compound & symmetry & functional & result \\
\hline
Na4SrSi3O9 & R32 & r2SCAN & electrons per atom (filled shells, Si 3p) 1.0; band centre from the valence band top (filled shells, Si 3p) -3.85 eV; electrons per atom (filled shells, O 2p) 5.2; band centre from the valence band top (filled shells, O 2p) -1.98 eV \\
CaIrP & I41md & r2SCAN & colour CIELAB (L*) 74; colour CIELAB (a*) 1; colour CIELAB (b*) -2; colour CIELAB (C*) 2 \\
RaCo2(PO4)2·H2O & C2 & r2SCAN+U shifted to the HSE06 gap & refractive index at long wavelengths 1.69; electronic permittivity 2.85; refractive index at 589 nm 1.70; birefringence at long wavelengths 0.018; birefringence at 589 nm 0.019; Abbe number 59 \\
NaCu(IO3)3 & P-1 & r2SCAN & energy above hull 0.0 meV/atom; cohesive energy 3.05 eV/atom; density 4.87 g/cm³; formation energy with spin-orbit coupling -0.590 eV/atom \\
Zr2Ti3S2 & C2/m & r2SCAN & states at the Fermi level 0.55 per eV per atom \\
MnH2I5 & P1 & r2SCAN+U+rVV10 & electron effective mass 1.60 electron masses \\
Na3La2ScTe6 & C2/m & r2SCAN+rVV10 & electrons per atom (filled shells, La 5d) 1.8; electrons per atom (filled shells, La 4f) 0.2; band centre from the valence band top (filled shells, La 4f) -0.91 eV; electrons per atom (filled shells, Sc 3d) 1.6; band centre from the valence band top (filled shells, Sc 3d) -1.68 eV; electrons per atom (filled shells, Te 5s) 1.8 \\
C12H8Br2O4S2 & C2/c & r2SCAN+rVV10 & energy above hull 347 meV/atom; cohesive energy 4.85 eV/atom; density 2.21 g/cm³ \\
Na3Sc3NpSe8 & R-3m & r2SCAN+rVV10 & formation energy -1.78 eV per atom \\
KLuMo2O8 & Pbcn & r2SCAN & nearest neighbours (Mo–O) 1.72 Å; nearest neighbours (Lu–O) 2.24 Å; nearest neighbours (K–O) 2.71 Å \\
Ca2GeSi2 & C2/m & HSE06 & theoretical band gap 0.00 eV \\
La5Ge3Se & P63/mcm & r2SCAN & magnetisation 0.042 T; spin polarisation at Fermi level 82 % \\